Computed values

| formula | space group | case | method | remark | result |
|---|---|---|---|---|---|
| BaZn<sub>3</sub>Ga | #107 | - | HSE06 | - | near-Fermi-level density of states (DOS, window half-width ≈ 0.4 eV) 0.472 states/eV per atom |
| Ni<sub>2</sub>MoWGe<sub>4</sub>Si<sub>4</sub> | #21 | - | PBEsol | - | near-Fermi-level density of states (DOS, window half-width ≈ 0.4 eV) 0.692 states/eV per atom |
| LaAu2Zn2 | Fmmm | - | r²SCAN+D3(BJ)-ATM | - | near-Fermi-level density of states (DOS, window half-width ≈ 0.4 eV) 0.536 states/eV per atom |
| ZrScRu<sub>2</sub>Co<sub>4</sub>C<sub>2</sub> | #139 | - | HISS | - | near-Fermi-level density of states (DOS, window half-width ≈ 0.4 eV) 0.305 states/eV per atom; spin polarization P close to the Fermi level 13.07 %; highest spin moment of any atom 1.551 Bohr magnetons |
| YSc<sub>3</sub>Ge<sub>4</sub> | #8 | - | PBEsol | - | near-Fermi-level density of states (DOS, window half-width ≈ 0.4 eV) 0.520 states/eV per atom; Voigt–Reuss–Hill shear modulus 60.99 GPa; Hill Young's modulus E<sub>H</sub> 150.6 GPa; largest normal-mode wavenumber at the simulation cell's Brillouin-zone center 256.8 cm-1; mixing energy relative to ScGe and YGe in the Cmcm structure 23.79 meV atom⁻¹; Poisson's ratio (Voigt–Reuss–Hill average) 0.234 |
| ZrNbGe | #139 | - | HSE06 | - | near-Fermi-level density of states (DOS, window half-width ≈ 0.4 eV) 0.419 states/eV per atom; largest normal-mode wavenumber at the simulation cell's Brillouin-zone center 293.7 cm-1 |
| MnGaGe | #69 | - | AM05 | - | near-Fermi-level density of states (DOS, window half-width ≈ 0.4 eV) 0.599 states/eV per atom; spin polarization P close to the Fermi level -3.38 % |
| Hf2ZrNb6Mo3 | Cmmm | - | BEEF-vdW | - | near-Fermi-level density of states (DOS, window half-width ≈ 0.4 eV) 1.216 states/eV per atom |
| LaYNi8Ge2 | Immm | - | LDA | - | near-Fermi-level density of states (DOS, window half-width ≈ 0.4 eV) 0.676 states/eV per atom |
| Lu<sub>6</sub>Pb<sub>3</sub>O<sub>2</sub> | #139 | - | PBEsol | - | near-Fermi-level density of states (DOS, window half-width ≈ 0.4 eV) 0.476 states/eV per atom |
| Cu<sub>2</sub>ZnPd | #225 | - | PBEsol | - | near-Fermi-level density of states (DOS, window half-width ≈ 0.4 eV) 0.323 states/eV per atom; largest normal-mode wavenumber at the simulation cell's Brillouin-zone center 227.9 cm-1 |
| ZrNi2Cu3 | Cmmm | - | HSE06 | - | near-Fermi-level density of states (DOS, window half-width ≈ 0.4 eV) 0.427 states/eV per atom |
| HfSi<sub>5</sub>C<sub>4</sub>Ge<sub>2</sub> | #156 | - | r2SCAN | - | near-Fermi-level density of states (DOS, window half-width ≈ 0.4 eV) 0.204 states/eV per atom |
| TaV<sub>7</sub>W<sub>2</sub>Cr<sub>2</sub> | #107 | - | PBEsol | - | near-Fermi-level density of states (DOS, window half-width ≈ 0.4 eV) 1.179 states/eV per atom; largest normal-mode wavenumber at the simulation cell's Brillouin-zone center 295.9 cm-1; mixing energy relative to Ta<sub>4</sub>WCr and V<sub>4</sub>WCr in the P4/mmm structure 13.96 meV atom⁻¹ |
| Hf<sub>10</sub>PbSi | #12 | - | r2SCAN | - | near-Fermi-level density of states (DOS, window half-width ≈ 0.4 eV) 0.855 states/eV per atom |
| InBi<sub>2</sub>Te | #2 | - | PBEsol | - | near-Fermi-level density of states (DOS, window half-width ≈ 0.4 eV) 0.320 states/eV per atom |
| Sc<sub>4</sub>Ti<sub>2</sub>MgZnN<sub>2</sub> | #139 | - | LDA (VWN) | - | near-Fermi-level density of states (DOS, window half-width ≈ 0.4 eV) 0.744 states/eV per atom |
| Hf<sub>2</sub>S | #164 | - | LDA | - | near-Fermi-level density of states (DOS, window half-width ≈ 0.4 eV) 0.325 states/eV per atom |
| Sn<sub>2</sub>S<sub>2</sub>SeTe | #1 | - | vdW-DF3-opt1 | - | near-Fermi-level density of states (DOS, window half-width ≈ 0.4 eV) 0.240 states/eV per atom |
| RuTaO<sub>4</sub> | #109 | - | r2SCAN | - | near-Fermi-level density of states (DOS, window half-width ≈ 0.4 eV) 0.222 states/eV per atom; spin polarization P close to the Fermi level -43.13 %; highest spin moment of any atom 0.665 Bohr magnetons |
| Zn<sub>3</sub>PtSn<sub>8</sub> | #221 | - | vdW-DF3-opt1 | doubtful | near-Fermi-level density of states (DOS, window half-width ≈ 0.4 eV) 0.502 states/eV per atom |
| Ti<sub>4</sub>V<sub>4</sub>C<sub>3</sub>N | #107 | - | vdW-DF-cx | - | near-Fermi-level density of states (DOS, window half-width ≈ 0.4 eV) 0.689 states/eV per atom |
| PbGeTe3 | P-31m | - | HSE06 | - | near-Fermi-level density of states (DOS, window half-width ≈ 0.4 eV) 0.404 states/eV per atom |
| NbTi<sub>5</sub>C<sub>6</sub> | #164 | uniaxially strained by +1.5% along [0001] | HISS | - | near-Fermi-level density of states (DOS, window half-width ≈ 0.4 eV) 0.140 states/eV per atom; E(ε) − E(0) 3.969 meV atom⁻¹; σ (uniaxial, tension positive) 8.316 GPa |
| ZrMo2N3 | P-6m2 | on the lattice of ZrNb2N3 | r2SCAN | - | near-Fermi-level density of states (DOS, window half-width ≈ 0.4 eV) 0.532 states/eV per atom |
| Nb<sub>2</sub>Rh<sub>2</sub>In | #139 | - | optPBE-vdW | - | near-Fermi-level density of states (DOS, window half-width ≈ 0.4 eV) 0.848 states/eV per atom |
| tetragonal GeP | I4mm | - | r2SCAN | - | near-Fermi-level density of states (DOS, window half-width ≈ 0.4 eV) 0.195 states/eV per atom |
| Ta<sub>2</sub>RuAl<sub>3</sub> | #194 | - | HSE06 | - | near-Fermi-level density of states (DOS, window half-width ≈ 0.4 eV) 0.498 states/eV per atom |
| TaNbCo<sub>4</sub>Al<sub>6</sub> | #139 | (100) biaxial strain, ε<sub>∥</sub> = +1%, ε<sub>⊥</sub> = 0 | HSE06 | - | near-Fermi-level density of states (DOS, window half-width ≈ 0.4 eV) 0.319 states/eV per atom; E(ε) − E(0) 3.224 meV atom⁻¹; ⟨σ<sub>∥</sub>⟩ (tension positive) 3.984 GPa |
| TiSSe | #62 | - | PBEsol | - | near-Fermi-level density of states (DOS, window half-width ≈ 0.4 eV) 0.269 states/eV per atom; Voigt–Reuss–Hill shear modulus 16.06 GPa; Hill Young's modulus E<sub>H</sub> 41.31 GPa; Poisson's ratio (Voigt–Reuss–Hill average) 0.286; aggregate compressional wave velocity V<sub>P</sub> 3.488 km s⁻¹; speed of sound (shear waves, polycrystal) 1.909 km s⁻¹ |
| Ba2Zn | C2/m | - | r2SCAN | - | near-Fermi-level density of states (DOS, window half-width ≈ 0.4 eV) 0.935 states/eV per atom |
| Ta<sub>2</sub>NbWGe<sub>2</sub>Si<sub>6</sub> | #107 | - | PBEsol | - | near-Fermi-level density of states (DOS, window half-width ≈ 0.4 eV) 0.271 states/eV per atom; Voigt–Reuss–Hill shear modulus 157.9 GPa; Hill Young's modulus E<sub>H</sub> 370.9 GPa; largest normal-mode wavenumber at the simulation cell's Brillouin-zone center 368.6 cm-1; Poisson's ratio (Voigt–Reuss–Hill average) 0.175; aggregate compressional wave velocity V<sub>P</sub> 6.642 km s⁻¹ |